First-principles data

According to transition-state theory on RPBE with PBEsol's prefactor, a single C adatom on Rh(110) (remark: the same calculation in r2SCAN+rVV10 missed its lab check on barriers) has a surface-diffusion hop rate per path, second-lowest-barrier direction, 25 °C of 0.036 s⁻¹, a surface-diffusion hop rate per path, second-lowest-barrier direction, 100 °C of 28 s⁻¹, a surface-diffusion hop rate per path, second-lowest-barrier direction, 250 °C of 57000 s⁻¹ and a surface-diffusion hop rate per path, second-lowest-barrier direction, 400 °C of 3.9e+06 s⁻¹.
At the transition-state theory on r²SCAN+rVV10 level, a single O adatom on bare wurtzite ZnO(10-10) (remark: this method missed its lab check on barriers; the search for paths was incomplete; assumes that the spin changes freely along the path) shows a surface-diffusion hop rate per path, second-lowest-barrier direction, 25 °C of 99 s⁻¹, a surface-diffusion hop rate per path, second-lowest-barrier direction, 100 °C of 21000 s⁻¹, a surface-diffusion hop rate per path, second-lowest-barrier direction, 250 °C of 1e+07 s⁻¹ and a surface-diffusion hop rate per path, second-lowest-barrier direction, 400 °C of 3.1e+08 s⁻¹.
At the transition-state theory on HSE06//r²SCAN+rVV10 with r²SCAN+rVV10's prefactor level, a single Pd adatom on the bare anatase TiO$_2$(101) surface (remark: the same calculation in r2SCAN+rVV10 missed its lab check on barriers; only a scale, as the barrier is under 3 kT) shows a surface-diffusion hop rate per path, second-lowest-barrier direction, 25 °C of 4.5e+12 s⁻¹, a surface-diffusion hop rate per path, second-lowest-barrier direction, 100 °C of 5.2e+12 s⁻¹, a surface-diffusion hop rate per path, second-lowest-barrier direction, 250 °C of 6.2e+12 s⁻¹ and a surface-diffusion hop rate per path, second-lowest-barrier direction, 400 °C of 6.8e+12 s⁻¹.
According to transition-state theory on rev-vdW-DF2 with r²SCAN+rVV10's prefactor, an isolated Ti adatom on the bare InP(110) surface (remark: the same calculation in r2SCAN+rVV10 missed its lab check on barriers; the adatom is metastable, as it's lower once it enters or rearranges the surface; it lies within the top layers, so is no ordinary adatom; assumes that the spin changes freely along the path) has a surface-diffusion hop rate per path, second-lowest-barrier direction, 25 °C of 7.2e-28 s⁻¹, a surface-diffusion hop rate per path, second-lowest-barrier direction, 100 °C of 8.9e-20 s⁻¹, a surface-diffusion hop rate per path, second-lowest-barrier direction, 250 °C of 1.5e-10 s⁻¹ and a surface-diffusion hop rate per path, second-lowest-barrier direction, 400 °C of 2e-05 s⁻¹.
At the transition-state theory on PBEsol with r²SCAN+rVV10's prefactor level, an individual W adatom on Cu(110) at +1.5% (tensile) in-plane biaxial strain (remark: not checked against measurements; the adatom is metastable, as it's lower once it enters or rearranges the surface; functionals disagree on its spin) shows a surface-diffusion hop rate per path, second-lowest-barrier direction, 25 °C of 2.3e-24 s⁻¹, a surface-diffusion hop rate per path, second-lowest-barrier direction, 100 °C of 4.1e-17 s⁻¹, a surface-diffusion hop rate per path, second-lowest-barrier direction, 250 °C of 7.7e-09 s⁻¹ and a surface-diffusion hop rate per path, second-lowest-barrier direction, 400 °C of 0.00029 s⁻¹.
At the transition-state theory on rev-vdW-DF2 level, a single Y adatom on bare RuAl(110) (remark: the same calculation in r2SCAN+rVV10 missed its lab check on barriers) shows a surface-diffusion hop rate per path, second-lowest-barrier direction, 25 °C of 0.064 s⁻¹, a surface-diffusion hop rate per path, second-lowest-barrier direction, 100 °C of 33 s⁻¹, a surface-diffusion hop rate per path, second-lowest-barrier direction, 250 °C of 42000 s⁻¹ and a surface-diffusion hop rate per path, second-lowest-barrier direction, 400 °C of 2.2e+06 s⁻¹.
According to transition-state theory on PBEsol with r²SCAN+rVV10's prefactor, an isolated Al adatom on the bare GaAs(110) surface (remark: the same calculation in r2SCAN+rVV10 missed its lab check on barriers) has a surface-diffusion hop rate per path, second-lowest-barrier direction, 25 °C of 0.78 s⁻¹, a surface-diffusion hop rate per path, second-lowest-barrier direction, 100 °C of 290 s⁻¹, a surface-diffusion hop rate per path, second-lowest-barrier direction, 250 °C of 240000 s⁻¹ and a surface-diffusion hop rate per path, second-lowest-barrier direction, 400 °C of 1e+07 s⁻¹.
At the transition-state theory on r²SCAN+rVV10 level, an isolated Ag adatom on the clean p(2×2) buckled-dimer Si(100) surface (remark: this method missed its lab check on barriers; a lower route may have been missed) shows a surface-diffusion hop rate per path, second-lowest-barrier direction, 25 °C of 4.7 s⁻¹, a surface-diffusion hop rate per path, second-lowest-barrier direction, 100 °C of 1200 s⁻¹, a surface-diffusion hop rate per path, second-lowest-barrier direction, 250 °C of 650000 s⁻¹ and a surface-diffusion hop rate per path, second-lowest-barrier direction, 400 °C of 2.1e+07 s⁻¹.
According to transition-state theory on RPBE with rev-vdW-DF2's prefactor, one Ga adatom on bare c-TaN(100) (distorted) (remark: the same calculation in r2SCAN+rVV10 missed its lab check on barriers; a soft, vacancy-free slab, unlike the real crystal) has a surface-diffusion hop rate per path, second-lowest-barrier direction, 25 °C of 170000 s⁻¹, a surface-diffusion hop rate per path, second-lowest-barrier direction, 100 °C of 4.2e+06 s⁻¹, a surface-diffusion hop rate per path, second-lowest-barrier direction, 250 °C of 1.7e+08 s⁻¹ and a surface-diffusion hop rate per path, second-lowest-barrier direction, 400 °C of 1.3e+09 s⁻¹.
According to transition-state theory on rev-vdW-DF2, a single Al adatom on bare RuO2(110) (remark: the same calculation in r2SCAN+rVV10 missed its lab check on barriers) has a surface-diffusion hop rate per path, second-lowest-barrier direction, 25 °C of 7.8e-11 s⁻¹, a surface-diffusion hop rate per path, second-lowest-barrier direction, 100 °C of 3.7e-06 s⁻¹, a surface-diffusion hop rate per path, second-lowest-barrier direction, 250 °C of 0.82 s⁻¹ and a surface-diffusion hop rate per path, second-lowest-barrier direction, 400 °C of 760 s⁻¹.